Computed values

| Compound | Symmetry | Case | Method | Remark | Shortest distance from Al to its first shell of neighbours [Å] | Longest distance from Al to its first shell of neighbours [Å] |
|---|---|---|---|---|---|---|
| monoclinic In3Ga2AlP6 | Pm | - | DFT (r2SCAN) | - | 2.351 | 2.401 |
| kyanite (Al2SiO5) | P-1 | +2% biaxial strain in the (001) plane, other dimensions held | DFT (r2SCAN) | doubtful: a label or description may not fit the structure that was computed | 1.818 | 2.026 |
| monoclinic Al2SSe2 | Cc | - | hybrid DFT (HSE06) | - | 2.181 | 2.438 |
| monoclinic Ce2Ru2Al2C | C2/m | - | DFT (PBEsol) | - | 2.459 | 2.750 |
| monoclinic GaInAl2N4 | C2/m | - | hybrid DFT (HSE06) | - | 2.008 | 2.161 |
| monoclinic Al4InGaP4As2 | Cm | - | DFT (r2SCAN) | - | 2.343 | 2.475 |
| monoclinic In2GaAlSb2As2 | Cm | - | DFT (r2SCAN) | - | 2.454 | 2.742 |
| Cu4ScInAl2S4Se4 | C2 | - | DFT (r2SCAN) | - | 2.274 | 2.398 |
| In3Al2P5 | C2/m | - | DFT (r2SCAN) | - | 2.524 | 2.627 |